Task: estimate the transition-state theory on r2SCAN+rVV10 result for the reaction O-[C3H9Si]* + Hf(NMe2)4 → O-Hf(NMe2)3* + [C3H9Si]NMe2 (Hf(NMe2)4 = tetrakis(dimethylamido)hafnium) at a full inhibitor layer of (dimethylamino)trimethylsilane (bound by SiMe3(NMe2) + H* → SiC3H9* + C2H7N; 2.7 per nm²) on a-WO3 with 4.1 OH/nm² (W native oxide model) (1.46 nm² slab cell, gas phase at 10 Pa) (remark: not checked against measurements; a lower path may exist; a surface atom is drawn up, over an unknown barrier; an unconfirmed saddle; one patch of a glass that a learned potential made; with estimated vibrations).
Answer: log₁₀ of the net reaction rate per surface site (s⁻¹) at 150 °C, side reactions ignored -28.8, log₁₀ of the net reaction rate per surface site (s⁻¹) at 250 °C, side reactions ignored -24.4 and log₁₀ of the net reaction rate per surface site (s⁻¹) at 350 °C, side reactions ignored -21.4

Q: What does r2SCAN + Boltzmann transport give for MnP-type NiSi(010) with one H adatom per surface cell (lateral cell area of 114 Å²) (remark: this method missed its lab check on pure metals)?
A: The diffuse scattering fraction 1 - p (0 for specular scattering) is 0.624, the Δρ·d per surface, thick-film limit, averaged over current directions is 13.54 μΩ cm nm, the dρ/d(1/t) per surface in the thick-film limit, J ∥ [100] is 10.19 μΩ cm nm, the dρ/d(1/t) per surface in the thick-film limit, J ∥ [001] is 16.88 μΩ cm nm, the non-specular (diffuse) scattering cross section per defect is 26.3 Å² and the Δ(ρt) relative to the clean surface, per defect per nm² is 5.71 μΩ cm nm.

Q: What does ωB97M-V//ωB97X-D3(BJ) give for the dissociation of gaseous GeH(NH2)2⁻ into GeH(NH2) and NH2⁻ (remark: not checked against measurements)?
A: The dissociation energy (T = 0 K) is 2.57 eV.

Task: estimate the ωB97M-V//ωB97X-D3(BJ) result for the gas-phase oxidative addition RhCl(CO) + HI → RhHClI(CO) (remark: this method missed its lab check on transition metals' reaction enthalpies).
Answer: enthalpy change from reactants to products at 298 K -115.6 kJ/mol, ΔG of reaction at 100 °C and 1 bar -66.2 kJ/mol, ΔG of reaction at 200 °C and 1 bar -52.8 kJ/mol, ΔG of reaction at 300 °C and 1 bar -39.4 kJ/mol and ΔG of reaction at 400 °C and 1 bar -26.1 kJ/mol

Task: estimate the r²SCAN result for amorphous indium gallium oxide (In:Ga = 2:1 in atomic ratio) with interstitial hydrogen (In-bound H in charge state -1, bond length 1.74 Å, min. H···O separation 2.53 Å) (remark: a learned potential made the glass; this method's wavenumbers just missed their lab check).
Answer: highest harmonic vibrational frequency of H 1732 cm^-1 and Bader atomic charge of H -0.38 e

Task: estimate the PBE0-D3(BJ)//ωB97X-D3(BJ) result for the gas-phase dissociation HfF4(PMe3) → HfF3(PMe3) + F (remark: not checked against measurements).
Answer: dissociation energy at 0 K 6.78 eV

Q: What does HSE06 on r2SCAN geometries give for an O atom (bonded to 4 Zn; 3.26 Å from the defect) at an O vacancy (charge +2; the missing O was bonded to 1 Ga and 3 Zn; nearest metals Zn at 2.3 Å, Zn at 2.4 Å, Ga at 2.7 Å, Zn at 2.7 Å and Zn at 3.2 Å) in amorphous GaZnO_x (Ga/Zn = 1/5) (remark: such values missed their lab check; a learned potential made the glass)?
A: The ¹⁷O C_Q is -1.90 MHz.

Task: estimate the HSE result for polar o-phase ZrO2:Ge (12.5% of cations) with the Ge atoms clustered on neighbouring sites (zero stress, Zr28Ge4O64 supercell, single domain, axis 1 ∥ long axis, axis 3 ∥ P (fluorite reference)) (remark: not checked against measurements).
Answer: effective piezoelectric coefficient d33,f of a clamped film along c -5.16 pm/V

Task: estimate the B3LYP-D4/C-PCM with no outer waters result for [MnF2(H2O)4] in aqueous solution (octahedral, spin multiplicity 6).
Answer: r(Mn–F) 2.009 Å, d_min(Mn–OH2) 2.309 Å and length of the longest manganese–water bond 2.316 Å

Q: What does r2SCAN-D4//ωB97X-D3(BJ) give for the gas-phase dissociation tBu → Me2C=CH2 + H (parent molecule: tert-butyl radical) (remark: not checked against measurements)?
A: The dissociation energy at 0 K is 1.75 eV.

Task: estimate the r2SCAN+rVV10 result for wurtzite Al0.75Sc0.25N with O on 6.25% of the anion sites and compensating vacancies on 2.08% of the cation sites ((0001) film at +1% biaxial strain, one quasi-random Al35Sc12N45O3 cell) (remark: not checked against measurements).
Answer: clamped static relative permittivity perpendicular to the c axis 9.00 and static dielectric tensor component ε33 at fixed strain 11.96

Q: What does harmonic transition-state theory on rev-vdW-DF2 give for the elementary step Mo((CH3)3CN)(ads) → Mo(ads) + (CH3)3CN(ads) on the Mo(110) surface (remark: this method missed its lab check on barriers; the saddle has no imaginary mode on a rigid slab; the barrier may be far too high, as the path may not begin at the reactant's lowest pose)?
A: The log10 of the reverse reaction rate per site in s⁻¹ at unit coverages and 300 °C is 6.1.

Q: What does ωB97M-V/SMD//B3LYP-D4 with no outer waters give for a molecule of C3H10N2 in an aqueous environment (singlet; ligand, in any protonation state: 1,3-diaminopropane)?
A: The most negative IAO atomic charge among the donor atoms is -0.72 e and the IAO charge on the most positive H is 0.289 e.

Task: estimate the r2SCAN with HSE06 band edges result for gold on the zinc site in inverse spinel Zn2SnO4 (P4_122) (4c Wyckoff site, 4 O neighbors, mean distance 1.99 Å) (remark: a further charge may be stable; this method missed its lab check).
Answer: highest stable defect charge state 2 e and lowest thermodynamically stable charge state -1 e

Q: What does PBEsol ΔSCF on r2SCAN+rVV10 geometries give for an O atom (in C5H8O2; bonded to C, and to Si of the surface; accepting an H bond from O) of reacted acetylacetone (enol) (inserted into a surface Si-Si bond) on (2×1)-reconstructed Si(100) surface with one Si–OH and one Si–H per dimer, all Si–OH on the same side of the row (adsorption density 0.85 nm⁻²) (remark: not checked against measurements; other products may be lower)?
A: The O 1s XPS chemical shift from O bound to C in gas-phase acetylacetone (Hacac) is -0.90 eV.

Q: What does PBE0-D3(BJ)/SMD//B3LYP-D4 give for NH3-assisted hydrolysis of the Ga–N bond in the GaN cluster model Ga(OH)2(H2O)-NHGa(OH)2(H2O) in aqueous solution (reactants plus 3 explicit H2O, etchant conc. 1 M, hydrolysis route) (remark: this method missed its lab check; the metal has fewer neighbors than in many solids, so may react far more easily than its film; the metal may hold too few waters; ωB97M-V's barriers on metals are below measured ones; forms with a further bridge, which can be much lower, were left out)?
A: The ΔG‡ at 25 °C (maximum rise in G from the reactants or any prior minimum) is 67.5 kJ/mol and the log10 of the Eyring rate constant per bond (s⁻¹) at 25 °C and 1 M etchant is 1.0.

Q: What does ωB97M-V/SMD//B3LYP-D4 with no outer waters give for aqueous [Ag(NH2OH)2(H2O)]⁺ (T-shaped, singlet, ligand bound by 2 amine N, protonated at O on N ×2; ligand, in any protonation state: hydroxylamine)?
A: The Wiberg bond index (WBI) for Ag–N(amine) is 0.27.

Task: estimate the PBE0-D3(BJ)//ωB97X-D3(BJ) result for gaseous YMe2⁻ (singlet, anion of: dimethylyttrium).
Answer: S–T gap E_triplet − E_singlet (without ZPVE) 0.42 eV

Q: What does r2SCAN ΔSCF on r2SCAN+rVV10 geometries give for an F atom (bonded to Si, and to Al of the surface; F-Si 1.74 Å, F-surface Al 1.84 Å) of intact adsorbed SiF4 on Al2O3(0001) (α phase, clean surface) (adsorption density 0.73 nm⁻²) (remark: not checked against measurements; partly dissociated, with a bond stretched by over 18%; a bond of the surface opens)?
A: The F 1s binding energy shift relative to F bonded to Si in gas-phase SiF4 is -1.83 eV, the initial-state F 1s chemical shift referenced to Si-bonded F in the free SiF4 molecule is -0.24 eV and the final-state contribution to the F 1s core-level shift relative to F bonded to Si in gas-phase SiF4 is -1.59 eV.

Task: estimate the ωB97M-V//ωB97X-D3(BJ) result for the gas-phase dissociation TeMeCl⁻ → TeCl⁻ + CH3 (remark: not checked against measurements).
Answer: dissociation energy (T = 0 K) 1.39 eV

Task: estimate the DD-PBE0 on HSE06 geometries result for C on N's site next to interstitial H in wurtzite AlN (P63mc) (charge -1, spin 1/2, about Cs symmetry, nucleus: Al with 1 H at 1.80 Å, 3 N at 1.92 Å and 1 C at 1.96 Å, 1.8 Å from the atom with the most spin) (remark: this charge is never the stable one).
Answer: ²⁷Al quadrupolar coupling constant -3.35 MHz and ∫(ρ↑ − ρ↓) dV over the atom's Voronoi cell 0.021 electrons

Task: estimate the ωB97M-V//ωB97X-D3(BJ) result for gaseous Cu(O2CH)2⁺ (singlet, cation of: bis(formato)copper).
Answer: S–T gap E_triplet − E_singlet (without ZPVE) 0.43 eV

Q: What does HSE06 ΔSCF on r2SCAN geometries give for a Ga atom (neighbours O at 1.88, 1.92, 1.92, 1.96 and 1.98 Å; nearest metal Zn at 3.15 Å) in amorphous 2:2:1 indium-gallium-zinc oxide (non-defective cell, melt-quench realization 3) (remark: not checked against measurements; a learned potential made the glass)?
A: The EB(Ga 2p) − ⟨EB(Ga 2p, defect-free film)⟩ is -0.13 eV.

Q: What does r2SCAN-D4//rev-vdW-DF2 give for gaseous Mo2O2Cl8 in the saturated vapor over solid Mo2O2Cl8 (P-1 molecular crystal with 1 formula unit in the primitive unit cell) (remark: the same calculation in rev-vdW-DF2 missed its lab check on differences between like compounds; melting and decomposition are ignored)?
A: The equilibrium mole fraction at the temperature corresponding to a vapor pressure of 1 mmHg is 5.6e-06.

Q: What does RPBE//rev-vdW-DF2 give for CH3 adsorbed on the Cu (111) facet (remark: the same calculation in rev-vdW-DF2 missed its lab check on binding energies)?
A: The ΔG of adsorption at 200 °C and a pressure of 10 Pa, harmonic adsorbate model is 0.15 eV, the ΔG of adsorption at 300 °C and a pressure of 10 Pa, harmonic adsorbate model is 0.39 eV and the ΔG of adsorption at 400 °C and a pressure of 10 Pa, harmonic adsorbate model is 0.62 eV.

Q: What does HSE give for V_O in amorphous In-Ga-Zn-O (In:Ga:Zn = 1:1:4 at. ratio) (EF at the CBM, referenced to ½O2) (remark: a learned potential made the glass; not checked against measurements)?
A: The sample-to-sample standard deviation of the lowest-energy-site formation energy, charge state +2 is 0.16 eV and the sample-to-sample standard deviation of the lowest-energy-site formation energy, charge state 0 is 0.19 eV.

Task: estimate the transition-state theory on optB88-vdW//r2SCAN+rVV10 result for the reaction O-H* + Hf(MeCp)2Me2 → O-Hf(MeCp)Me2* + MeCpH (Hf(MeCp)2Me2 = dimethylbis(methylcyclopentadienyl)hafnium) on methylated amorphous SiO2 with 2.8 × 10¹⁴ Si-CH3/cm² and 1.4 × 10¹⁴ OH/cm² (SiOCH model) (1.45 nm² slab cell, gas phase at 10 Pa) (remark: r2SCAN+rVV10 missed its lab check on sticking probabilities; one patch of a glass that a learned potential made; the slab may have a lower form; with estimated vibrations).
Answer: log10 of the first-order rate constant for reaction of the adsorbed species, in s⁻¹, at 250 °C 0.3

Q: What does CCSD(T)//ωB97X-D3(BJ) give for the gas-phase dissociative electron attachment e⁻ + nHexNH2 → CH3CH2CH2CH2CH2CH2⁻ + NH2 (parent molecule: hexylamine) (remark: not checked against measurements)?
A: The minimum energy thermochemically required for the reaction at 0 K is 3.53 eV.

Q: What does transition-state theory on rev-vdW-DF2//r2SCAN+rVV10 give for tricarbonyl(2,3-dimethylbutadiene)ruthenium adsorbed on a full inhibitor layer of acetylacetone (enol) (bound by Hacac → C5H7O2* + ½ H2; 2.5 per nm²), less one molecule per cell, on bare Ru(0001) (1.57 nm² cell, gas at 10 Pa) (remark: not checked against measurements; it binds more strongly between the inhibitors; the inhibitors move aside, over an unknown barrier; with estimated vibrations)?
A: The log10(equilibrium coverage) of the molecularly adsorbed species at 250 °C, as a fraction of sites and with reactions neglected is -9.4.

Task: estimate the DD-PBE0 on HSE06 geometries result for Si on N's site next to a vacancy of N in beta-Si3N4 (P63/m) (charge -1, spin 1/2, on the N site with 3 Si at a mean 1.74 Å and the N site with 3 Si at a mean 1.74 Å, about C1 symmetry, nucleus: N with 3 Si at 1.72 to 1.77 Å, 1.77 Å from the atom with the most spin) (remark: this charge is never the stable one).
Answer: a_iso(¹⁴N) 18.1 MHz, b(¹⁴N) in A∥ = a + 2b 3.24 MHz, ¹⁴N nuclear quadrupole coupling constant -2.19 MHz and ∫(ρ↑ − ρ↓) dV over the atom's Voronoi cell 0.067 electrons

Task: estimate the r2SCAN+rVV10 result for (Dy, Ta) co-doped anatase TiO2 (1 Dy_Ti + 1 Ta_Ti in 8 f.u.) (lowest-energy configuration found, zero stress, space group P1, axes of the ideal anatase cell with a ≤ b) (remark: not checked against measurements).
Answer: unit-cell edge length a 3.784 Å, lattice parameter b 3.844 Å, lattice constant c 10.100 Å, unit-cell volume per formula unit (V/Z) 36.73 Å³ and maximum lattice angle deviation from 90° 0.4 degrees

Q: What does r2SCAN+rVV10 give for rutile TiO2 with 2 La for Ti and 1 O vacancy in 8 formula units (lowest arrangement found, (101) film clamped to the lattice of MoO2, space group P1, the ideal rutile cell's axes) (remark: not checked against measurements; the rutile cell is probably only metastable; the rutile cell is partly reconstructed; for one orientation of the dopants; undoped rutile TiO2 comes out much too soft; includes local shifts around the defects)?
A: The mean polar off-centring of titanium along the a axis is 0.000 Å, the average polar shift of Ti in the b direction is 0.003 Å, the mean polar off-centring of titanium along the c axis is 0.069 Å and the ionic polarisation (point-charge model, formal valences) is 10.9 μC cm⁻².